DFT results

| formula | symmetry | case | functional | result |
|---|---|---|---|---|
| orthorhombic BrCl$_{3}$PbSr | Pmn2$_{1}$ | wavelength: 1550 | at 1550 nm, r2SCAN carried to HSE06's gap by Miller's rule | highest phase-matchable effective SHG coefficient at 1550 nm 4.66 pm/V; squared phase-matched non-linear coefficient over refractive index cubed at 1550 nm 2.76 pm²/V²; Kurtz–Perry effective NLO coefficient d$_{KP}$ at a fundamental wavelength of 1550 nm 3.32 pm/V; maximum SHG coefficient d for all-parallel polarizations at 1550 nm 4.84 pm/V |
| tetragonal P$_{2}$SiSr | I$\bar{4}$2d | wavelength: 1550 | at 1550 nm, r2SCAN carried to HSE06's gap by Miller's rule | highest phase-matchable effective SHG coefficient at 1550 nm 18.36 pm/V; squared phase-matched non-linear coefficient over refractive index cubed at 1550 nm 13.50 pm²/V²; Kurtz–Perry effective NLO coefficient d$_{KP}$ at a fundamental wavelength of 1550 nm 20.07 pm/V; maximum SHG coefficient d for parallel pump and harmonic polarizations at 1550 nm 27.42 pm/V |